According to the study of doping limits (r2SCAN+rVV10, against HSE06's band edges), spinel Sn2GeN4 has an E_pin(p-type) − E_VBM of 0.42 eV and an n-type doping limit below the conduction band minimum of -1.11 eV. At the DFT (r2SCAN) level, the (101) facet of CeGe7O16 (P1) (remark: perhaps lowered by a distortion) shows a surface energy per unit area of 1.06 J m⁻². According to DFT (r2SCAN), Fe5Ge3B (P63/mcm) has a magnetic moment per atom of 0.92 μB per atom. According to DFT (r2SCAN), Mg4As2Te (R-3m) has a volume per atom of 27.3 Å^3/atom. According to DFT (r2SCAN), Zn2ZrON2 (P6_3mc) has a modulus of rigidity of 45 GPa and a Young's modulus of 123 GPa. At the hybrid DFT (HSE06) level, Lu3AuO6 (P-1) shows a calculated direct band gap of 3.62 eV and a bandgap calculated with spin–orbit coupling (SOC) of 3.56 eV. At the the study of adsorption in HSE06 (starting from r2SCAN's structures) level, the (121) facet of Pd4Sb (I4/m) shows a ΔE_H* (HSE06) of -0.63 eV, a ΔE_S* (HSE06) of -1.05 eV and an E_ads(H) − E_ads(S) (HSE06) of 0.42 eV. At the DFT (r2SCAN) level, AgAu2V3O12 (C2/c) shows a magnetic moment per atom of 0.00 μB per atom. According to the study of doping limits (r2SCAN+rVV10, against HSE06's band edges), Sn2SeS (R3m) has an E_pin(p-type) − E_VBM of -0.68 eV and an n-type doping limit below the conduction band minimum of 0.37 eV. At the DFT (r2SCAN) level, spinel CdAl2S4 shows a calculated energy band gap of 3.02 eV. Experimentally, CdAl2S4 (tetragonal, I-4) has a band gap of 4.2 eV (approximate). According to DFT (r2SCAN), Li4Zn3S5 (R3m) has an incompressibility of 52 GPa. According to hybrid DFT (HSE06), Th2B2O7 (P-1) has a calculated energy band gap of 6.34 eV. At the HSE06 with spin-orbit coupling level, Zn4Be12PoSe15 (Cm) shows a bandgap calculated using HSE06 with SOC of 2.30 eV, a VBM spin splitting (HSE06) of 27 meV, a HSE06 k-linear spin-splitting coefficient at the VBM of 0.55 eV Å, a relative weight of the Rashba component in the HSE06 valence-band-edge spin texture of 60 %, a fraction of the valence-band-edge spin texture along a single axis (HSE06) of 97 % and an overall weight of one spin axis in the VB-edge spin texture with the HSE06 hybrid functional of 88 %. At the DFT (r2SCAN) level, KHf4Nb2N9 (P2/m) shows a calculated direct band gap of 0.52 eV. According to hybrid DFT (HSE06), rhombohedral BiAlO3 has a magnetic moment per atom of 0.00 μB per atom. According to RPBE, the (10-14) facet of ScHfAsP (R3m) has a RPBE ΔE_ads(*H) of 0.32 eV, a ΔE_CO* (RPBE) of -0.70 eV and a RPBE adsorption energy difference ΔE_H − ΔE_CO of 1.02 eV. At the r2SCAN+rVV10 level, Ag7Hg4AlSn3MoTe8Se8 (P1) shows an enthalpy of formation of -0.18 eV per atom. According to DFT (r2SCAN), LuY2CuO6 (P2/c) has an enthalpy of formation of -3.06 eV per atom. At the DFT (r2SCAN) level, ErCuGe (P6_3mc) shows a modulus of rigidity of 63 GPa and a Young's modulus of 157 GPa. At the DFT (r2SCAN) level, the (112) facet of SrCa2SiO5 (P-4c2) (remark: on (112), C next to Ca, H to O) shows a final-state energy for CH4 dissociation onto adjacent sites (r2SCAN) of 0.47 eV. According to DFT (r2SCAN), NaSrPd6Si (F-43m) has a volume per atom of 17.6 Å^3/atom. According to DFT (r2SCAN), the (001) facet of Ti2Ta3Au2 (I4/mmm) (remark: on (001), O next to Ti, H to Au and Ti) has a r²SCAN barrier height E_b for dissociative chemisorption of gaseous H2O of 0.81 eV, an energy barrier for H2O dissociation from the molecularly adsorbed state (r²SCAN) of 1.12 eV, an energy of the H2O dissociation transition state with the r2SCAN functional of 0.81 eV and a final-state energy for H2O dissociation onto adjacent sites (r2SCAN) of -0.51 eV. At the DFT (r2SCAN) level, the (21-30) facet of BaPt5 (P6/mmm) shows a vacuum work function of 3.81 eV. According to DFT (r2SCAN), K4Ta2Se9 (P2_1/c) has a volume per atom of 32.8 Å^3/atom. According to DFT (r2SCAN), the (11-24) surface of Mo2N3 (P63/mcm) has a surface energy per unit area of 1.45 J m⁻². According to DFT (r2SCAN), SrY5ZnS5 (P4/nmm) has a volume per atom of 22.7 Å^3/atom. According to hybrid DFT (HSE06), chalcopyrite InGaSb2 has a magnetic moment per atom of 0.00 μB per atom. According to r2SCAN+D4, Sc2RhTe6 (P-31m) has a density of 6.10 g/cc, an energy above the convex hull of competing phases of 179 meV atom⁻¹ and a density of states at the Fermi energy of 0.52 per eV per atom. According to DFT (r2SCAN), Nb3V7O20 (P1) has a modulus of rigidity of 101 GPa and a Young's modulus of 261 GPa. At the r2SCAN+rVV10 level, the (10-11) facet of W3Mo3Te8 (R3) shows a surface energy per unit area of 0.45 J m⁻². According to DFT (r2SCAN), Ba15Sc16Ir4O45 (P1) has a density of 6.26 g/cc, an energy above the convex hull of competing phases of 49 meV atom⁻¹ and an energy of cohesion of 6.28 eV per atom. At the DFT (r2SCAN) level, cubic Laves phase LuCo2 (Fd-3m) shows a magnetic moment per atom of 0.73 μB per atom.